Compound	Symmetry	Case	Theory	Remark	Result
Mg4Sc2N	I4/mmm	-	PET-OMat-S (machine-learned potential)	-	stiffness matrix element C44 33.41 GPa; Poisson's ratio (Hill) 0.253; isotropic aggregate VP 6.525 km/s; polycrystalline transverse sound velocity 3.754 km/s; Debye characteristic temperature from elastic data 448.6 K
monoclinic In4Ga2AlAs7	C2	+1.6% biaxial strain in the (001) plane	vdW-DF3-opt1	-	strain energy Es 3.807 meV per atom; half-trace of the in-plane stress tensor (compression negative) 1.563 GPa
hexagonal Mg2Lu2O5	P63/mmc	-	DFT (PBEsol)	without LO-TO splitting	maximum zone-center phonon frequency (no LO-TO splitting) 678 1/cm
rhombohedral Hg3CdSe2Te2	R3m	-	HSE06 hybrid DFT	-	computed VBM–CBM gap 0.00 eV
Sc5Ge3	P63/mcm	+1.6% uniaxial strain along [1-100]	HISS	-	computed VBM–CBM gap 0.00 eV
orthorhombic CuAu3Ag2In4Sn2	Pmm2	-	HSE06 hybrid DFT	doubtful: it includes the strain energy of another functional's geometry	relative energy E_rel (reference: Fmm2 ordering) 2.298 meV per atom
CoNi2Zn	P4mm	-	BLYP	-	magnetization M 0.53 μB per atom
rhombohedral ordered Mg0.8Zn0.2Se	R3m	-	mTASK	-	conduction-band effective mass 0.27 m0